First-principles data

compound & system & method & remark & local cation–anion polar displacement normal to the interface at cation plane 13 [Å] & local cation–anion polar displacement normal to the interface at cation plane 14 [Å] & local cation–anion polar displacement normal to the interface at cation plane 15 [Å] & local cation–anion polar displacement normal to the interface at cation plane 16 [Å] & local cation–anion polar displacement normal to the interface at cation plane 17 [Å] \\
\hline
shorted PbTiO$_3$-based FeCAP (P4mm phase, (001) orientation) with Pt(001) electrodes & 17 cation planes thick, ending in TiO2, fcc Pt strained to fit the film, abrupt single-domain model, with Al in place of all the outermost cations at its top interface, polarized toward the top interface, reached by spontaneous reversal from the opposite polarity, planes counted from the interface that the polarization points away from & r2SCAN+rVV10 & not checked against measurements & 0.28 & 0.36 & 0.28 & 0.35 & 0.05 \\